Calculated properties

[LAK on r2SCAN geometries] low-density amorphous InGaZnO4 (5.24 g/cm³), In atom (neighbours O at 2.06, 2.13, 2.17, 2.18, 2.28 and 2.42 Å; nearest metal In at 3.28 Å; 4.45 Å from the defect) at an O vacancy (charge +1; the missing O was bonded to 2 In and 2 Zn; nearest metals In at 1.8 Å, In at 2.1 Å, Zn at 2.2 Å, Zn at 2.3 Å and Ga at 3.4 Å) (remark: not checked against measurements; a learned potential made the glass; the isotropic part lacks core polarization; this form is never the stable one in HSE06): isotropic ¹¹⁵In hyperfine coupling = 50.4 MHz, principal ¹¹⁵In hyperfine value (smallest in size) = 47.6 MHz, principal ¹¹⁵In hyperfine value (middle in size) = 48.1 MHz, principal ¹¹⁵In hyperfine value (largest in size) = 55.4 MHz